DFT (r2SCAN) run on film of RuZn3 on Ge(100) finished: interfacial energy γ = 0.95 J/m2
DFT (r2SCAN) run on film of Pd3Sn on Si(110) finished: interfacial energy γ = 0.02 J/m2
r2SCAN+rVV10 with HSE06 band edges run on NiBr2(0001)/FeSi(100) stack finished: band offset VBM(NiBr2) − VBM(FeSi) = -1.62 eV, band offset CBM(NiBr2) − CBM(FeSi) = 0.21 eV
DFT (r2SCAN) run on RhGe on GaAs(001) finished: interfacial energy γ = 1.07 J/m2
DFT (r2SCAN) run on Y5Ge3 on InAs(110) finished: interfacial energy γ = -1.10 J/m2
r2SCAN with HSE06 band edges run on PdH on Ge(110) (remark: this method failed its lab check) finished: Ec − EF at the interface = 0.55 eV, EF − Ev at the interface = 0.10 eV
r2SCAN+rVV10 with HSE06 band edges run on Sr-terminated SrZrO3(010) covered by Au(111) finished: Ec − EF at the interface = 3.19 eV
dielectric-dependent PBE0 run on interface between PrYO3 and Ge (remark: a learned potential made the glass; this method failed its lab check; 4f levels left out) finished: calculated insulator bandgap Eg = 5.383 eV
r2SCAN+rVV10 with HSE06 band edges run on RbF(100)/cubic LaAlO3(110) stack finished: band offset VBM(RbF) − VBM(LaAlO3) = -2.32 eV, band offset CBM(RbF) − CBM(LaAlO3) = 0.56 eV
r2SCAN+rVV10 run on Fm-3m AgBr(100) on Pnnm RuP2(101) finished: ideal work of separation = 1.13 J/m2, minimum interfacial distance = 2.45 Å, dipole potential step across the interface = -0.56 eV
DFT (r2SCAN) run on film of Ni2Si on O-terminated diamond(111) finished: interfacial energy γ = -3.75 J/m2
r2SCAN+rVV10 with HSE06 band edges run on rhombohedral Al2O3(01-12)/CuInS2(101) stack finished: band offset VBM(Al2O3) − VBM(CuInS2) = -3.21 eV, band offset CBM(Al2O3) − CBM(CuInS2) = 3.80 eV